Compound  Symmetry  System  Method  Remark  Ordinary weak-field Hall coefficient at 295 K (negative if electron-like) (field along a) [×10⁻¹⁰ m³/C]  Ordinary weak-field Hall coefficient at 295 K (negative if electron-like) (field along b) [×10⁻¹⁰ m³/C]  Ordinary weak-field Hall coefficient at 295 K (negative if electron-like) (field along c) [×10⁻¹⁰ m³/C]  Ordinary weak-field Hall coefficient at 295 K (negative if electron-like) (averaged over directions) [×10⁻¹⁰ m³/C]
LaSn2 intermetallic  #65  r2SCAN structure, axes a < c < b  LAK + Boltzmann transport with a constant relaxation time  the same calculation in r2SCAN missed its lab check on Hall coefficients for a constant mean free path  6.18  -4.43  2.80  1.52